r2SCAN+rVV10 run on LiAu3TiTe4 in P-43m, no. 215 finished: Te 5p electron count per atom (filled states) = 4.6, occupied Te 5p band centre relative to the VBM = -3.29 eV
r²SCAN run on K2USnO6 in Fm-3m, no. 225 finished: E_form = -2.56 eV atom⁻¹
r²SCAN run on Ba5Ca2 in I4/mmm, no. 139 finished: mass per unit volume = 3.06 g/cm3
r²SCAN run on Zr2Ni2Al in P4/mbm finished: Zr-site Vzz = 4.29 ×10²¹ V/m², (Vxx − Vyy)/Vzz at the Zr site = 0.55, magnitude of e²qQ/h at the Zr site = 18.2 MHz, highest ν_NQR(Zr) = 5.20 MHz, Ni-site Vzz = 7.02 ×10²¹ V/m², (Vxx − Vyy)/Vzz at the Ni site = 0.10
r²SCAN run on Ca2MgPt3Zn4 in P-4m2, no. 115 (remark: metallic, and in good metals electrons carry most of the heat) finished: B/G = 3.33, vl = 3.84 km/s, transverse wave speed cT = 1.78 km/s, average elastic wave velocity vm = 2.00 km/s, ΘD = 224 K, theoretical minimum κL = 0.58 W/m·K
r²SCAN run on SrAgGa2Si in Imm2, no. 44 finished: ε2 at 3 eV excluding the intraband (Drude) term = 17, ε2 at 5 eV excluding the intraband (Drude) term = 5.9
r²SCAN run on RuPdAl2 in P4/mmm finished: C11 = 327 GPa, C12 = 146 GPa, C13 = 118 GPa, C33 = 336 GPa, C44 = 101 GPa, C66 = 125 GPa
GW (G0W0 from r2SCAN) run on anti-CdCl2-type cesium oxide finished: computed energy gap = 2.45 eV [experiment: band gap = 2.0 eV]